We ran r2SCAN+rVV10 on TlNdSe$_2$ [R$\bar{3}$m, #166] and found that its mass-specific isochoric heat capacity at 298 K is 0.193 J/(g K).
We ran r²SCAN on Y$_2$CuAuO$_4$ [P$\bar{6}$m2, #187] and found that its mass-specific isochoric heat capacity at 298 K is 0.325 J/(g K).
When Lu$_2$O$_3$ [Ia$\bar{3}$, #206] is calculated with r²SCAN, the mass-specific isochoric heat capacity at 298 K is 0.253 J/(g K).
When MgMnF$_4$ [P2$_1$/c, #14] is calculated with r2SCAN+U, the mass-specific isochoric heat capacity at 298 K is 0.812 J/(g K).
When CaMn$_2$F$_6$ [P4$_2$/mnm, #136] is calculated with r2SCAN+U, the mass-specific isochoric heat capacity at 298 K is 0.747 J/(g K).
We ran r2SCAN+U on MnVP$_2$O$_7$ [C2, #5] and found that its mass-specific isochoric heat capacity at 298 K is 0.646 J/(g K).
We ran r²SCAN on ZnSn(BO$_3$)$_2$ [R$\bar{3}$, #148] and found that its mass-specific isochoric heat capacity at 298 K is 0.516 J/(g K).
When LaBiO$_3$ [R$\bar{3}$, #148] is calculated with r²SCAN, the mass-specific isochoric heat capacity at 298 K is 0.273 J/(g K).
When LiVP$_2$O$_7$ [P2$_1$, #4] is calculated with r2SCAN+U, the mass-specific isochoric heat capacity at 298 K is 0.749 J/(g K).
We ran r2SCAN+rVV10 on K3Tl5Br8 [R-3m] and found that its mass-specific isochoric heat capacity at 298 K is 0.222 J/(g K).
When Zn2VO3(PO4) [Cm] is calculated with r²SCAN, the mass-specific isochoric heat capacity at 298 K is 0.595 J/(g K).
We ran r²SCAN on SrAuO$_2$ [C2/m, #12] and found that its mass-specific isochoric heat capacity at 298 K is 0.267 J/(g K).
We ran r2SCAN+U on Li$_2$MnBr$_4$ [Cmmm, #65] and found that its mass-specific isochoric heat capacity at 298 K is 0.432 J/(g K).
We ran r²SCAN on CaMg$_2$MnSe$_4$ [I4/mmm, #139] and found that its mass-specific isochoric heat capacity at 298 K is 0.414 J/(g K).
When Ag2CdSiSe2S2 [Fmm2] is calculated with r²SCAN, the mass-specific isochoric heat capacity at 298 K is 0.317 J/(g K).
When melilite Sr$_2$CoSi$_2$O$_7$ is calculated with r2SCAN+U, the mass-specific isochoric heat capacity at 298 K is 0.530 J/(g K).
We ran r2SCAN+rVV10 on Sn3As4 [P-43m] and found that its mass-specific isochoric heat capacity at 298 K is 0.254 J/(g K).
When BaO [P6$_3$/mmc, #194] is calculated with r2SCAN+rVV10, the mass-specific isochoric heat capacity at 298 K is 0.301 J/(g K).
When VSbO$_4$ [P2$_1$/c, #14] is calculated with r²SCAN, the mass-specific isochoric heat capacity at 298 K is 0.458 J/(g K).
When KPd$_2$O$_3$ [R$\bar{3}$m, #166] is calculated with r²SCAN, the mass-specific isochoric heat capacity at 298 K is 0.396 J/(g K).
When Cs2NaLi2I5 [C2/m] is calculated with r2SCAN+rVV10, the mass-specific isochoric heat capacity at 298 K is 0.256 J/(g K).
When AgCr$_3$O$_8$ [C2/m, #12] is calculated with r2SCAN+U, the mass-specific isochoric heat capacity at 298 K is 0.554 J/(g K).
We ran r²SCAN on monoclinic K$_3$YF$_6$ and found that its mass-specific isochoric heat capacity at 298 K is 0.710 J/(g K).
We ran r²SCAN on CaSc2O4 [Pnma] and found that its mass-specific isochoric heat capacity at 298 K is 0.703 J/(g K).